When MgPd5P [P4/mmm] is calculated with PBEsol + Boltzmann transport (remark: the same calculation in r2SCAN missed its lab check), the electron mean free path λ along a at 295 K, from the ρλ product and the phonon-limited resistivity is 15.5 nm, the electron mean free path in the c direction at 295 K, as the ρλ product over the electron-phonon resistivity is 15.0 nm, the current-weighted average electronic mean free path in the a direction at 295 K is 18.2 nm and the current-weighted electron mean free path along the c axis at 295 K is 16.5 nm.
We ran r2SCAN+rVV10//rev-vdW-DF2 on CH3C(C)CC(CH)CH3* → CH3C(C)CCCH3* + CH* on Ru(10-11) (remark: not checked against measurements) and found that its reaction energy E_rxn, non-interacting separate adsorbates is -0.85 eV.